{"compound": "AgAuSb4", "space_group": "P21/c, monoclinic", "system": "197Au nuclear gamma resonance (NGR) spectrum", "method": "r2SCAN+rVV10", "QS(Au) [mm/s]": -0.20, "Au-site Vzz [×10²¹ V/m²]": -1.77, "asymmetry parameter of the electric field gradient at Au": 0.56}
{"compound": "HfZrIr", "space_group": "Pnma, orthorhombic", "system": "193Ir nuclear gamma resonance (NGR) spectrum", "method": "r2SCAN", "QS(Ir) [mm/s]": 2.83, "Ir-site Vzz [×10²¹ V/m²]": 18.3, "asymmetry parameter of the electric field gradient at Ir": 0.05}
{"compound": "La4IrGe", "space_group": "P21/m", "system": "193Ir Mössbauer spectrum", "method": "r2SCAN", "QS(Ir) [mm/s]": -4.22, "Ir-site Vzz [×10²¹ V/m²]": -24.7, "asymmetry parameter of the electric field gradient at Ir": 0.83}
{"compound": "AgPd2AuO4", "space_group": "P2/m", "system": "197Au Mössbauer spectrum", "method": "r2SCAN", "QS(Au) [mm/s]": -2.91, "Au-site Vzz [×10²¹ V/m²]": -26.8, "asymmetry parameter of the electric field gradient at Au": 0.36}
{"compound": "Hf3Ir2Au3", "space_group": "P-62m, hexagonal", "system": "193Ir nuclear gamma resonance (NGR) spectrum", "method": "r2SCAN", "QS(Ir) [mm/s]": 3.29, "Ir-site Vzz [×10²¹ V/m²]": 21.4, "asymmetry parameter of the electric field gradient at Ir": 0.00}
{"compound": "LaPdAu", "space_group": "Cmcm, orthorhombic", "system": "197Au nuclear gamma resonance (NGR) spectrum", "method": "r2SCAN", "QS(Au) [mm/s]": -1.48, "Au-site Vzz [×10²¹ V/m²]": -13.9, "asymmetry parameter of the electric field gradient at Au": 0.12}
{"compound": "Ti2Cu2Au", "space_group": "P4/mbm, tetragonal", "system": "197Au nuclear gamma resonance (NGR) spectrum", "method": "r2SCAN", "QS(Au) [mm/s]": 3.15, "Au-site Vzz [×10²¹ V/m²]": 29.7, "asymmetry parameter of the electric field gradient at Au": 0.00}
{"compound": "Pd4AuGa", "space_group": "Cmmm", "system": "197Au Mössbauer spectrum", "method": "r2SCAN", "QS(Au) [mm/s]": -0.90, "Au-site Vzz [×10²¹ V/m²]": -8.47, "asymmetry parameter of the electric field gradient at Au": 0.07}